## wurtzite AlN with 8.33% Zn and 8.33% Si on the cation sublattice, cell and ions relaxed to zero stress, one Al40Zn4Si4N48 SQS cell, single ferroelectric domain
r2SCAN+rVV10 results
remark: not checked against measurements
C11: 396 GPa
C12: 139 GPa
C13: 108 GPa
C33: 381 GPa
C44: 116 GPa